Calculated properties

## yttrium silver tin telluride (YAgSnTe3) in P2_1/m, neutral Y_Ag center, vs. pure elements, 24 atoms/cell
SOGGA11 results
remark: doubtful: it includes the strain energy of another functional's geometry
E_f: -1.26 eV

## Pt2Pd7 in P-62m, neutral Pd-on-Pt antisite, 27-atom cell, Pd-rich
hybrid DFT (HSE06) results
remark: doubtful: it includes the strain energy of another functional's geometry
E_f: 0.21 eV

## Ag2CrO2 in P-3m1, neutral Cr vacancy, 35-atom cell, from the pure elements
DFT (r2SCAN) results
remark: doubtful
E_f: 5.86 eV

## fluorite-type PuH2, neutral V_Pu center, 24-atom supercell, H-rich conditions
MACE-MPA-0 (machine-learned potential) results
remark: not the ground state
E_f: 1.19 eV

## SrIr2GaSn intermetallic in P4/nmm, neutral V_Ir center (4-fold site), vs. pure elements, 30 atoms/cell
BEEF-vdW results
remark: doubtful: it includes the strain energy of another functional's geometry
E_f: 0.52 eV

## Mg2AgGeTe4 in I-42m, neutral Ag vacancy, 32-atom cell, from the pure elements
DFT (PBEsol) results
E_f: 0.09 eV

## Ba2NiCu in R3m, neutral Ba vacancy (site 2 of 2), 28-atom cell, from the pure elements
DFT-LDA results
remark: doubtful: it includes the strain energy of another functional's geometry
E_f: 2.12 eV

## magnesium platinum aluminum silicide (Mg2Pt4AlSi3) in P-4m2, neutral V_Al center, vs. pure elements, 40 atoms/cell
DFT (PBEsol) results
E_f: 1.53 eV

## molybdenum cobalt silicide (MoCo3Si5) in I-4m2, neutral Mo_Si center (site 3 of 3), vs. pure elements, 36 atoms/cell
hybrid DFT (HSE06) results
remark: doubtful: it includes the strain energy of another functional's geometry
E_f: 1.34 eV

## TiRhCu intermetallic in I4mm, neutral Cu_Ti center, vs. pure elements, 27 atoms/cell
hybrid DFT (HSE06) results
remark: doubtful: it includes the strain energy of another functional's geometry
E_f: 1.92 eV

## La2Ni4GeSi3 in P-4m2, neutral V_La center, vs. pure elements, 30 atoms/cell
DFT (PBEsol) results
E_f: 4.70 eV

## BaMg6Zn4 in P-6m2, neutral Mg-on-Zn antisite (8-fold site), 33-atom cell, from the pure elements
PET-OMAD-S (machine-learned potential) results
E_f: 0.48 eV

## lanthanum gold aluminum germanide (La2Au3Al4Ge) in P-4m2, neutral V_Al center (site 2 of 3), vs. pure elements, 30 atoms/cell
hybrid DFT (HSE06) results
remark: doubtful: it includes the strain energy of another functional's geometry
E_f: 2.30 eV

## HfPdZn4 in P6/mmm, neutral N interstitial, 36-atom cell, from the pure elements
PET-OMat-S (machine-learned potential) results
E_f: -0.54 eV

## Pb3SnS4 in R-3m, neutral Sn-on-Pb antisite (site 1 of 2), 32-atom cell, from the pure elements
hybrid DFT (HSE06) results
remark: doubtful: it includes the strain energy of another functional's geometry
E_f: 0.35 eV

## barium lanthanum palladium arsenide (BaLaPd2As2) in P-3m1, neutral V_Ba center, vs. pure elements, 24 atoms/cell
vdW-DF-cx results
remark: doubtful: it includes the strain energy of another functional's geometry
E_f: 4.92 eV

## NbMoNi2Al4 in P-4m2, neutral Mo vacancy, 32-atom cell, from the pure elements
SevenNet-0 (machine-learned potential) results
E_f: 0.39 eV

## copper zinc oxide (Cu5ZnO8) in F-43m, neutral O_i center, vs. pure elements, 28 atoms/cell
r2SCAN+D4 results
remark: doubtful: it includes the strain energy of another functional's geometry
E_f: 1.54 eV

## yttrium fluoride (YF3) in P-3c1, neutral V_F center (next to 6 F and 3 Y), 24-atom supercell, F-rich conditions
SevenNet-l3i5 (machine-learned potential) results
E_f: 5.87 eV

## niobium vanadium cobalt germanide (NbVCo2Ge2) in Pm, neutral Nb_V center (site 2 of 4), vs. pure elements, 48 atoms/cell
hybrid DFT (HSE06) results
E_f: -0.47 eV

## Hf5Al11 intermetallic in P4mm, neutral H_i center, 32-atom supercell, Hf-rich conditions
hybrid DFT (HSE06) results
remark: doubtful: it includes the strain energy of another functional's geometry
E_f: 0.21 eV

## RbSbS2 in P-1, neutral Sb_i center, vs. pure elements, 32 atoms/cell
hybrid DFT (HSE06) results
remark: doubtful: it includes the strain energy of another functional's geometry
E_f: 2.35 eV

## TiAgAl2 intermetallic in P4/mmm, neutral Ti_Al center, vs. pure elements, 32 atoms/cell
DFT (r2SCAN) results
E_f: 0.55 eV

## KVS2O8 in R-3, neutral v_O center (4-fold site), vs. pure elements, 36 atoms/cell
hybrid DFT (HSE06) results
remark: doubtful: it includes the strain energy of another functional's geometry
E_f: 2.75 eV